LDA gives BrCaO [C2/m] a calculated band gap of 2.59 eV. r²SCAN gives Zn3HgW2O8 [P1] a calculated band gap of 1.53 eV. HSE06 gives PbZnSe2 [Cm] a calculated band gap of 1.10 eV. MS2 gives Na2SrBiF [P4/mmm] a calculated band gap of 0.48 eV. HSE06 predicts that Pb3CdS2Se2 [R3m] has a calculated band gap of 1.00 eV. WC gives Si2Sn [I-4m2] a calculated band gap of 0.19 eV. GW (G0W0 from HSE06) predicts that Cd2Cl2F4InTl [I4mm] has a calculated band gap of 3.94 eV. HSE06 predicts that AsRuSb [Pmn2_1] has a calculated band gap of 0.78 eV.